{"compound": "ZrO2", "space_group": "P42/nmc", "system": "P on Zr's site", "method": "r²SCAN with HSE06 band edges", "remark": "the host's gap may be too narrow; this method missed its lab check", "transition level (+/-) above Ev [eV]": 4.55, "transition level (+/-) below Ec [eV]": 1.16}
{"compound": "4H-SiC", "space_group": "P63mc", "system": "Ta on C's site, on the 2a site with 4 Si neighbours at a mean 1.89 Å", "method": "DD-RSH-CAM", "remark": "spin-orbit coupling matters here, and is left out; less sure for a partly filled d or f shell", "triple donor level (3+/2+) above Ev [eV]": 0.50, "triple donor level (3+/2+) below Ec [eV]": 2.84, "double donor level (2+/+) above Ev [eV]": 1.42, "double donor level (2+/+) below Ec [eV]": 1.91, "donor level (+/0) above Ev [eV]": 2.57, "donor level (+/0) below Ec [eV]": 0.77}
{"compound": "zinc-blende Ge0.5Si0.5", "space_group": "F-43m", "system": "Er_Si center", "method": "r²SCAN with HSE06 band edges", "remark": "not converged with the cell's size; a charge may not be stable; this method missed its lab check; 4f levels left out", "donor level (+/0) above Ev [eV]": 0.28, "donor level (+/0) below Ec [eV]": 0.82, "acceptor level (0/-) above Ev [eV]": 0.48, "acceptor level (0/-) below Ec [eV]": 0.61}
{"compound": "an extra In atom in amorphous SiOCN with 11% H", "system": "mean over cells' lowest sites", "method": "PBEsol on r²SCAN geometries", "remark": "not checked against measurements; the glass is a bond-switching model; charge or spin leaves the guest in some cells; inside a band", "triple donor level (3+/2+) above Ev [eV]": -1.03, "double donor level (2+/+) above Ev [eV]": -0.74}
{"compound": "ferroelectric lithium tantalate", "system": "Al_Li center", "method": "DD-RSH-CAM", "double donor level (2+/+) above Ev [eV]": 5.91, "double donor level (2+/+) below Ec [eV]": 0.71}
{"compound": "β-gallium(III) oxide", "system": "Pt_Ga center, on the 4i site with 6 O neighbours at a mean 2.00 Å", "method": "DFT-HSE06", "remark": "spin-orbit coupling matters here, and is left out; less sure for a partly filled d or f shell; a charge may not be stable; a lower state may be missing; the carriers may be the host's own; the host's gap may be too narrow", "double donor level (2+/+) above Ev [eV]": 0.10, "double donor level (2+/+) below Ec [eV]": 4.12}
{"compound": "an adatom of Cu on free-standing monolayer 2H-WSe2", "method": "dielectric-dependent range-separated hybrid r²SCAN", "remark": "such values missed their lab check", "donor level (+/0) above Ev [eV]": 1.40, "donor level (+/0) below Ec [eV]": 1.18, "(+1/0) charge transition level relative to the vacuum level [eV]": -4.37, "acceptor level (0/-) above Ev [eV]": 2.42, "acceptor level (0/-) below Ec [eV]": 0.16, "(0/-1) charge transition level relative to the vacuum level [eV]": -3.35}
{"compound": "substitutional Mo on one S site with an adjacent S vacancy on the opposite side of free-standing monolayer 2H-MoS2", "method": "r²SCAN+rVV10 + SOC", "remark": "such values missed their lab check", "donor level (+/0) above Ev [eV]": 0.32, "donor level (+/0) below Ec [eV]": 1.41, "(+1/0) charge transition level relative to the vacuum level [eV]": -5.81, "acceptor level (0/-) above Ev [eV]": 1.57, "acceptor level (0/-) below Ec [eV]": 0.16, "(0/-1) charge transition level relative to the vacuum level [eV]": -4.55}
{"compound": "alpha-Si3N4", "space_group": "P31c", "system": "Er on Si's site, on the 6c site with 4 N neighbours at a mean 1.74 Å", "method": "DD-RSH-CAM", "remark": "the carriers may be the host's own; a charge may not be stable; this method missed its lab check; 4f levels left out", "double donor level (2+/+) above Ev [eV]": 0.62, "double donor level (2+/+) below Ec [eV]": 6.64}
{"compound": "monoclinic hafnia", "system": "nearest-neighbor H_i–O_i pair, in its lowest form at each charge", "method": "DFT-HSE06", "remark": "the pair may not be bound; not checked against measurements", "double donor level (2+/+) above Ev [eV]": 0.59, "rate of change with pressure of ET − EV for the (+2/+1) level [meV/GPa]": -33, "pressure coefficient of EC − ε(+2/+1) [meV/GPa]": 33}
{"compound": "substitutional Sb on the W site in freestanding 2H-WS2 monolayer", "method": "rev-vdW-DF2", "remark": "such values missed their lab check", "donor level (+/0) above Ev [eV]": -0.07, "donor level (+/0) below Ec [eV]": 1.93, "(+1/0) charge transition level relative to the vacuum level [eV]": -6.00, "acceptor level (0/-) above Ev [eV]": 0.85, "acceptor level (0/-) below Ec [eV]": 1.02, "(0/-1) charge transition level relative to the vacuum level [eV]": -5.08}
{"compound": "ScAl7N8", "space_group": "Cm", "system": "Ni on Al's site, an ordered alloy, on the 2a site with 4 N neighbours at a mean 1.91 Å", "method": "r²SCAN with HSE06 band edges", "remark": "less sure for a partly filled d or f shell; the host's gap may be too narrow; this method missed its lab check", "donor level (+/0) above Ev [eV]": 0.81, "donor level (+/0) below Ec [eV]": 4.54, "acceptor level (0/-) above Ev [eV]": 2.48, "acceptor level (0/-) below Ec [eV]": 2.87, "double acceptor level (-/2-) above Ev [eV]": 4.46, "double acceptor level (-/2-) below Ec [eV]": 0.89}
{"compound": "monoclinic arsenic selenide", "system": "P_i center", "method": "r²SCAN+rVV10 with HSE06 band edges", "remark": "a lower state may be missing", "transition level (3+/+) above Ev [eV]": 0.41, "transition level (3+/+) below Ec [eV]": 1.59}
{"compound": "zinc-blende aluminium phosphide", "space_group": "F-43m", "system": "Ti_Al center", "method": "r²SCAN with HSE06 band edges", "remark": "less sure for a partly filled d or f shell; this method missed its lab check", "donor level (+/0) above Ev [eV]": 1.32, "donor level (+/0) below Ec [eV]": 0.96}
{"compound": "zircon-type hafnium orthosilicate", "system": "Cl_i center", "method": "G0W0 from r²SCAN + r²SCAN relaxation energies", "remark": "a lower state may be missing; a charge may not be stable; the host's gap may be too narrow; not converged with the cell's size; not checked against measurements", "donor level (+/0) above Ev [eV]": 3.06}
{"compound": "diamond cubic Si", "space_group": "Fd-3m", "system": "Ge on Si's site next to a vacancy of Si, net spin 0 μB at charge 0 and 1 μB at charge -1, in a metastable form at charge -1", "method": "DD-r²SCAN", "remark": "the spin is unsure", "acceptor level (0/-) above Ev [eV]": 0.69, "acceptor level (0/-) below Ec [eV]": 0.46}
{"compound": "Mg on Ga's site in free-standing monolayer GaS", "method": "rev-vdW-DF2", "remark": "such values missed their lab check", "donor level (+/0) above Ev [eV]": 0.31, "donor level (+/0) below Ec [eV]": 2.12, "(+1/0) charge transition level relative to the vacuum level [eV]": -6.13, "acceptor level (0/-) above Ev [eV]": 0.91, "acceptor level (0/-) below Ec [eV]": 1.52, "(0/-1) charge transition level relative to the vacuum level [eV]": -5.54}
{"compound": "Y atom occupying the N lattice site of a freestanding h-BN single layer", "method": "dielectric-dependent range-separated hybrid r²SCAN", "remark": "such values missed their lab check", "double donor level (2+/+) above Ev [eV]": 0.72, "(+2/+1) charge transition level relative to the vacuum level [eV]": -7.12}
{"compound": "Sb_Ge in free-standing puckered monolayer GeSe", "method": "dielectric-dependent range-separated hybrid r²SCAN", "remark": "one charge is never the lowest in HSE06 (negative U); such values missed their lab check", "donor level (+/0) above Ev [eV]": 1.34, "donor level (+/0) below Ec [eV]": 1.31, "(+1/0) charge transition level relative to the vacuum level [eV]": -4.17, "acceptor level (0/-) above Ev [eV]": 1.46, "acceptor level (0/-) below Ec [eV]": 1.20, "(0/-1) charge transition level relative to the vacuum level [eV]": -4.06}
{"compound": "Si2ON2", "space_group": "Cmc21", "system": "As on O's site", "method": "r²SCAN with HSE06 band edges", "remark": "the host's gap may be too narrow; this method missed its lab check", "donor level (+/0) above Ev [eV]": 1.43, "donor level (+/0) below Ec [eV]": 5.19, "acceptor level (0/-) above Ev [eV]": 3.25, "acceptor level (0/-) below Ec [eV]": 3.37}
{"compound": "wurtzite GaN", "space_group": "P63mc", "system": "interstitial Rh, net spin 2 μB at charge +1 and 1 μB at charge 0", "method": "DD-r²SCAN", "donor level (+/0) above Ev [eV]": 2.29, "donor level (+/0) below Ec [eV]": 1.40}
{"compound": "zinc-blende gallium(III) phosphide", "space_group": "F-43m", "system": "H_i center", "method": "DD-RSH-CAM", "remark": "this method missed its lab check", "transition level (+/-) above Ev [eV]": 1.31, "transition level (+/-) below Ec [eV]": 1.00}
{"compound": "free-standing 1T-ZrS2 monolayer with an Zr interstitial inside the layer", "method": "rev-vdW-DF2", "remark": "a carrier spreads over the cell; such values missed their lab check", "double donor level (2+/+) above Ev [eV]": 0.64, "double donor level (2+/+) below Ec [eV]": 0.50, "(+2/+1) charge transition level relative to the vacuum level [eV]": -5.95}
{"compound": "Mo interstitial in a-Si4O5N2", "system": "mean over cells' lowest sites", "method": "DFT-r2SCAN", "remark": "not checked against measurements; a learned potential made the glass", "double donor level (2+/+) above Ev [eV]": 1.27, "donor level (+/0) above Ev [eV]": 1.69}
{"compound": "CH on Se's site in free-standing monolayer 2H-MoSe2", "method": "DFT-HSE06", "remark": "such values missed their lab check", "acceptor level (0/-) above Ev [eV]": 0.49, "acceptor level (0/-) below Ec [eV]": 1.49, "(0/-1) charge transition level relative to the vacuum level [eV]": -5.24}
{"compound": "interstitial Zn atom in borosilicate glass with a B:Si ratio of 4:15", "system": "mean over cells' lowest sites", "method": "DFT-r2SCAN", "remark": "not checked against measurements; the glass is a bond-switching model", "double donor level (2+/+) above Ev [eV]": 2.19, "donor level (+/0) above Ev [eV]": 2.30}
{"compound": "w-aluminum nitride", "system": "Ge_Al center, in its lowest form at each charge", "method": "DD-r²SCAN", "remark": "not checked against measurements", "transition level (+/-) above Ev [eV]": 5.40, "rate of change with pressure of ET − EV for the (+1/-1) level [meV/GPa]": 27, "pressure coefficient of EC − ε(+1/-1) [meV/GPa]": 17}
{"compound": "C", "space_group": "Fd-3m", "system": "interstitial C, in its lowest form at each charge", "method": "DD-r²SCAN", "remark": "the spin is unsure", "donor level (+/0) above Ev [eV]": 1.03, "rate of change with pressure of ET − EV for the (+1/0) level [meV/GPa]": 1, "pressure coefficient of EC − ε(+1/0) [meV/GPa]": 4}
{"compound": "YAl3N4", "space_group": "Cm", "system": "Cr_Al center, an ordered alloy, on the 2a site with 4 N neighbours at a mean 1.95 Å", "method": "r²SCAN with HSE06 band edges", "remark": "less sure for a partly filled d or f shell; an unsure finite-size correction; the host's gap may be too narrow; this method missed its lab check", "triple donor level (3+/2+) above Ev [eV]": 0.43, "triple donor level (3+/2+) below Ec [eV]": 3.28}
{"compound": "normal spinel magnesium aluminum oxide", "system": "C_Al center", "method": "G0W0 from r²SCAN + r²SCAN relaxation energies", "remark": "the host's gap may be too narrow; not converged with the cell's size; not checked against measurements", "donor level (+/0) above Ev [eV]": 4.95, "acceptor level (0/-) above Ev [eV]": 5.48}
{"compound": "alpha-quartz germania", "system": "Fe_Ge center", "method": "DD-RSH-CAM", "remark": "less sure for a partly filled d or f shell; the carriers may be the host's own; a charge may not be stable; the host's gap may be too wide; this method missed its lab check", "double donor level (2+/+) above Ev [eV]": 1.82, "double donor level (2+/+) below Ec [eV]": 6.85}
{"compound": "quartz (silicon dioxide)", "space_group": "P3_221", "system": "Ir_Si center", "method": "G0W0 from r²SCAN + r²SCAN relaxation energies", "remark": "spin-orbit coupling matters here, and is left out; less sure for a partly filled d or f shell; an unsure finite-size correction; a charge may not be stable; the host's gap may be too narrow; not converged with the cell's size; not checked against measurements", "triple acceptor level (2-/3-) above Ev [eV]": 8.30, "transition level (3-/4-) above Ev [eV]": 8.46}